First-principles data

PET-OMat-S (machine-learned potential) run on CuCrAsI (space group No. 160) finished: ΔEf = 0.09 eV per atom
r2SCAN run on cadmium difluoride, two-dimensional (2D) nanosheet, +3.2% uniaxial strain along a shortest lattice vector finished: E_vac − E_CBM = 4.53 eV
PBE+D3(BJ) run on W2MoReS8 (space group No. 25), +0.75% biaxial strain in the (010) plane finished: a = 3.170 angstrom, cell parameter along the b axis = 12.03 angstrom, lattice parameter c = 5.497 angstrom, theoretical density = 7.180 g/cm^3, average nearest-neighbour interatomic distance = 2.399 angstrom, minimum first-shell distance around S = 2.376 angstrom
HSE06@PBE run on Ga7AlP3As5 (space group No. 8), +3% uniaxial strain along [001] finished: calculated minimum direct band gap = 1.286 eV
rev-vdW-DF2 run on SnSe2, sheet finished: lowest optical phonon frequency at Γ (imaginary shown as negative) = 102.0 cm⁻¹
PBEsol run on barium titanium oxide (space group No. 221), on the lattice of PbTiO3 finished: B0 = 213 GPa [experiment: unstrained BaTiO3 (cubic perovskite, Pm-3m): bulk modulus = 200 GPa]
SevenNet-l3i5 (machine-learned potential) run on SiCO4 (space group No. 9) finished: lowest optical phonon frequency at Γ (imaginary shown as negative) = 100.3 cm⁻¹
mBJ run on Si3CO8 (space group No. 1) finished: calculated minimum direct band gap = 9.186 eV
PBEsol run on Zr2Ta3N5 (space group No. 139) finished: ΔEf = -1.42 eV per atom
r2SCAN run on beta′-AgZn (space group Pm-3m), +0.75% shear strain between [001] and [110] finished: D(E) averaged from about 0.2 eV below to about 0.2 eV above EF = 0.233 states/eV per atom, mean Fermi speed = 14.70 10⁵ m/s, E_strain = 0.075 meV per atom, shear stress = 0.310 GPa
PET-OMat-S (machine-learned potential) run on La2FeAlO6 (space group No. 148), +1.6% biaxial strain in the (0001) plane, other dimensions held finished: E_strain = 0.856 meV per atom, average of the two in-plane principal stresses (tension taken as positive) = 2.048 GPa
EAM (force field) run on Cu5Co3 (space group Im-3m) finished: volume = 12.0 A^3/atom
PBE run on LaLuAl2O6 (space group No. 44) finished: a = 5.334 angstrom, cell parameter along the b axis = 7.526 angstrom, lattice parameter c = 5.321 angstrom, theoretical density = 7.210 g/cm^3, average nearest-neighbour interatomic distance = 1.989 angstrom
PET-MAD-S 1.6+D3(BJ) (machine-learned potential) run on zirconium disulphide (space group No. 164) finished: ΔEf = -1.90 eV per atom [experiment: formation enthalpy = -135.3 kcal/mol (298 K)]
PW91 run on indium(II) selenide, two-dimensional (2D) nanosheet, -1.5% biaxial strain in its plane finished: E_vac − E_CBM = 4.13 eV
PBEsol run on MgHfN2 (space group No. 122) finished: static dielectric constant κ = 9.9